DFT results

HSE06 predicts that Ru₂CoNi₂Al₃ (No. 160) has a net magnetic moment μ of 0.46 μ_B/atom.
AM05 gives Zr₂Mn₂GaGeC₂ (No. 187) (1 + 1 superlattice) a net magnetic moment μ of 0.31 μ_B/atom.
PBEsol gives Cu2CrSbTe4 (R-3m) (2 + 2 superlattice) a net magnetic moment μ of 0.38 μ_B/atom.
LDA gives TiMnCo4Sn2 (P4/mmm) (1 + 1 superlattice) a net magnetic moment μ of 0.83 μ_B/atom.
r2SCAN gives CsGdSe₂ (No. 166) a net magnetic moment μ of 1.75 μ_B/atom.
HSE06+D3(BJ) predicts that HfVS4 (P-3m1) has a net magnetic moment μ of 0.17 μ_B/atom.
HISS gives TaCo₂ (No. 227) a net magnetic moment μ of 0.82 μ_B/atom.
SOGGA predicts that Co₄Ni₄N (No. 25) (2 + 2 superlattice) has a net magnetic moment μ of 0.81 μ_B/atom.
PBEsol predicts that TaNbRu2Co2Al2 (P-4m2) (2 + 2 superlattice) has a net magnetic moment μ of 0.24 μ_B/atom.
rMS-RPBEl predicts that Sc₂Fe₂CoAl (No. 12) has a net magnetic moment μ of 0.62 μ_B/atom.
PBEsol predicts that MnRuP₄ (No. 10) has a net magnetic moment μ of 0.16 μ_B/atom.
LDA predicts that Co2PtPdCu2 (P-4m2) has a net magnetic moment μ of 0.72 μ_B/atom.
HSE06 predicts that CoCuAuNi₂ (No. 99) (1 + 1 superlattice) has a net magnetic moment μ of 0.71 μ_B/atom.
PBEsol+U gives Ba₂FeRuO₆ (No. 225) a net magnetic moment μ of 0.72 μ_B/atom.
OFR2 gives MnNbCo4 (Pmma) (2 + 2 superlattice) a net magnetic moment μ of 1.53 μ_B/atom.
BEEF-vdW gives Sc4Mn4Si3Ge (Pm) a net magnetic moment μ of 0.78 μ_B/atom.
PBEsol+SOC gives BaSrFeRuO₆ (No. 216) (1 + 1 superlattice) (remark: not the ground state) a net magnetic moment μ of 0.46 μ_B/atom.
r2SCAN predicts that CaUSi₄ (No. 51) (2 + 2 superlattice) (remark: not the ground state; doubtful: it relaxed to a cell whose proportions differ from the given one's by over 8%) has a net magnetic moment μ of 0.44 μ_B/atom.
PBEsol+SOC gives UCo₂Ni₂Sn (No. 115) (2 + 2 superlattice) a net magnetic moment μ of 0.01 μ_B/atom.
PBEsol predicts that RbEuO₂ (No. 166) has a net magnetic moment μ of 1.50 μ_B/atom.
BEEF-vdW predicts that MnCr (No. 221) (1 + 1 superlattice) has a net magnetic moment μ of 0.24 μ_B/atom.
r2SCAN predicts that Ir₃NiAu (No. 13) (2 + 2 superlattice) (remark: doubtful) has a net magnetic moment μ of 0.24 μ_B/atom.
PBEsol predicts that CoFeAl4 (P4/mmm) has a net magnetic moment μ of 0.06 μ_B/atom.
N12 predicts that LuHfMnNi₂ (No. 59) (2 + 2 superlattice) (remark: doubtful: it relaxed to a cell whose proportions differ from the given one's by over 8%) has a net magnetic moment μ of 0.47 μ_B/atom.
HSE06 predicts that L12 MnNi3 (Pm-3m) has a net magnetic moment μ of 1.44 μ_B/atom. In experiments on it, the saturation moment per atom is 1.1 μB (Cu3Au type, 0 K, ordered).
PBEsol gives Nb₂Fe₃Pt₃ (No. 47) a net magnetic moment μ of 0.44 μ_B/atom.
PBEsol gives GdScCu₄ (No. 51) (1 + 1 superlattice) a net magnetic moment μ of 1.19 μ_B/atom.
HSE06 predicts that Fe₂In (No. 164) has a net magnetic moment μ of 1.79 μ_B/atom.
mBEEF predicts that Sc₂IrCo (No. 225) has a net magnetic moment μ of 0.13 μ_B/atom.
LDA (VWN) predicts that L10 CoNi (No. 123) (1 + 1 superlattice) has a net magnetic moment μ of 1.12 μ_B/atom. As measured, Co0.5Ni0.5 (alloy, fcc, Fm-3m) has a saturation moment per atom of 1.173 μB (298 K).
r2SCAN predicts that K₂RuI₆ (No. 225) has a net magnetic moment μ of 0.22 μ_B/atom.
r2SCAN-L predicts that Pt₂Co₃Cu₃ (No. 166) (1 + 1 superlattice) has a net magnetic moment μ of 0.76 μ_B/atom.